Within DFT (PBEsol), Fe3Mn4Pd [Fmmm] is found to have a magnetic moment of 1.59 μB/atom.
O6Sc3V [R3] was studied in AM05, where its magnetic moment equals 0.20 μB/atom.
Within HSE06+D3(BJ), Cl6GdIn [C2/c] is found to have a magnetic moment of 0.88 μB/atom.
In the lab, unstrained Fe3Al (Fm-3m) shows a saturation moment per atom of 1.3 μB. triiron aluminide [Fm-3m] (-1.2% uniaxial deformation along [111]) was studied in DFT-LDA, where its magnetic moment equals 0.78 μB/atom.
Ga2Mn2Sm [I4/mmm] was studied in DFT (PBEsol) (remark: not the ground state), where its magnetic moment equals 2.13 μB/atom.
Within DFT (PBE), La5Ni2Sn4 [Pbam] is found to have a magnetic moment of 0.00 μB/atom.
AgCrP2S6 [P2/c] was studied in MS0 (remark: not the ground state), where its magnetic moment equals 0.30 μB/atom.
CFeGaV [P-3m1] was studied in hybrid DFT (HSE06), where its magnetic moment equals 0.55 μB/atom.
Within DFT (r2SCAN), CoIn2Ir [P4/mmm] is found to have a magnetic moment of 0.22 μB/atom.
Within MN15-L, B2 iron monoaluminide (strained +1.5% in shear between [001] and [110]) is found to have a magnetic moment of 1.10 μB/atom.
Within DFT (r2SCAN), GdGaO3 [Pm-3m] (on the lattice of LaGaO3) is found to have a magnetic moment of 1.40 μB/atom.
S2Se4Te2VW3 [P3m1] was studied in HLE17, where its magnetic moment equals 0.09 μB/atom.
Within DFT (r2SCAN), CoMo6Nb2 [C2/m] is found to have a magnetic moment of 0.27 μB/atom.
Within DFT (r2SCAN), Co3Si2 [R-3m] is found to have a magnetic moment of 0.30 μB/atom.
Within hybrid DFT (HSE06), Ce2Ir3PdSi4 [P-4m2] (at 2.5 GPa) is found to have a magnetic moment of 0.18 μB/atom.
Fe-langasite Ba3Fe3O14Si2Ta (parallel spins) was studied in DFT (PBEsol), where its magnetic moment equals 0.65 μB/atom.